Computed values

DFT-PBE predicts that a two-dimensional structure of CrBr<sub>3</sub> (chromium tribromide) (+0.5% equibiaxial in-plane strain) has an ionization potential of 6.32 eV.